According to LAK on r2SCAN geometries, an In atom (bonded to 6 O; 2.70 Å from the defect) at interstitial H (charge -1; as a hydroxyl; nearest metals Ga at 2.7 Å, In at 2.7 Å, In at 2.8 Å, In at 2.9 Å and In at 3.1 Å) in In-Ga-Zn oxide (amorphous, 2:2:1 metal atomic ratio) (remark: such values missed their lab check, which had only other elements; a learned potential made the glass; metals trap two of the electrons, and in HSE06 such forms are almost never as stable as charge +1) has a quadrupole coupling C_Q of ¹¹⁵In of 290 MHz.

At the optB88-vdW//rev-vdW-DF2 level, the reaction CH2N* → HCN* + H* on Mo/Si-terminated tetragonal MoSi2(110) (remark: the same calculation in rev-vdW-DF2 missed its lab check) shows an activation barrier from the adsorbed reactant of 1.09 eV.

According to r²SCAN, a Zn atom (bonded to 4 O at 1.89 to 2.10 Å) in amorphous InGaZnO4 of low density (5.24 g/cm³) (defect-free, quenched sample 1) (remark: such values missed their lab check; a learned potential made the glass) has a quadrupole coupling C_Q of ⁶⁷Zn of -25.7 MHz and a field-gradient asymmetry η of 0.62.

According to r2SCAN on HSE06 geometries, the vanadium interstitial in c-silicon (charge +1, spin 2, about D2d symmetry, nucleus: Si with 4 Si at 2.35 to 2.36 Å, 4.52 Å from the atom with the most spin, mean of 8 alike) (remark: the ground state is unsure; the isotropic part lacks core polarization) has an isotropic ²⁹Si hyperfine coupling a of -4.11 MHz and an axial ²⁹Si hyperfine coupling b (A∥ = a + 2b) of -0.12 MHz.

According to B2GP-PLYP-D3(BJ)//ωB97X-D3(BJ), the gas-phase dissociation n-C3F7 → C3F6 + F (parent molecule: heptafluoropropyl radical) (remark: not checked against measurements) has a bond dissociation energy at 0 K of 2.48 eV.

At the rev-vdW-DF2 level, an ordered monolayer of the phosphonic acid C10H6F17O3P (R-PO(OH)2 → RPO3H* + ½ H2, R = 1H,1H,2H,2H-perfluorodecyl) on bare Au(111) substrate (2.75 molecules per nm², 1 per cell) (remark: without the herringbone reconstruction) shows a number of gauche bonds in the tails of 0 per cell, a mean number of bonds to the surface of 2 per molecule and a mean bond length from the molecule's O to the surface's Au of 2.30 Å.

At the transition-state theory on optB88-vdW//r2SCAN+rVV10 level, the reaction HfCp(NMe2)3 → C11H22HfN3* + H* (by C-H scission; HfCp(NMe2)3 = (cyclopentadienyl)tris(dimethylamido)hafnium) at a full inhibitor layer of CF3COOH (bound by CF3COOH → C2O2F3* + ½ H2; 6.1 per nm²), less one molecule per cell, on clean copper (111) surface (1.48 nm² cell, gas at 10 Pa) (remark: not checked against measurements; a product has no bond to the surface, and might desorb; an unconfirmed saddle; assumes that the H is carried off; the adsorbed precursor is ionized, so this holds only at about one per cell; the inhibitors move aside, over an unknown barrier; with estimated vibrations) shows a log10 of the net rate per site in s⁻¹, ignoring competing reactions (150 °C) of 2.5, a log10 of the net rate per site in s⁻¹, ignoring competing reactions (250 °C) of 1.6 and a log10 of the net rate per site in s⁻¹, ignoring competing reactions (350 °C) of 0.9.

At the r2SCAN+rVV10//rev-vdW-DF2 level, solid Zr(C13H14Si)(NMe2)2 (C13H14Si has SMILES c1c[cH-]c([Si]2(c3cc[cH-]c3)CCC2)c1) (molecular crystal, space group P-1, 2 formula units per primitive cell) (remark: the same calculation in rev-vdW-DF2 missed its lab check on differences between like compounds) shows a static sublimation energy (no vibrations) of 130.2 kJ/mol and a sublimation enthalpy at 298 K (estimated as the static energy minus 2RT) of 125.3 kJ/mol.

According to r²SCAN, the tantalum nitride(0001) surface (P-6m2) (WC-type structure, 17.3 Å slab, with a stepped cut in a cell of 2.94 × 5.09 Å) (remark: r2SCAN probably overstates the clean faces' magnetism) has a work function of 5.7 eV. As measured, TaN (phase not stated) has a work function of 4.3 eV (film, approximate, gate metal).

According to r²SCAN, a substitutional O impurity at the F site complexed with a F monovacancy in fluorite calcium fluoride (charge 0, C2v symmetry, local vibrational mode: the 2nd highest of 3) (remark: may lie within the host's longitudinal optical band) has a harmonic wavenumber of 452 cm-1.

At the rev-vdW-DF2 with HSE06 band edges level, the Ti interstitial in As1 In4 P3 (P-43m) (an ordered alloy, with the pure elements as reservoirs) (remark: a lower state may be missing; not checked against measurements) shows a formation energy with Fermi level in mid gap of 1.07 eV and a most stable charge with Fermi level in mid gap of 3 e.

According to r2SCAN+rVV10//rev-vdW-DF2, TaBr₂ surface species on a TaSi₂(10-12) slab with silicon termination (remark: the same calculation in rev-vdW-DF2 missed its lab check) has a formation energy (against Ta(s), HBr(g) and H2(g)) of -3.36 eV.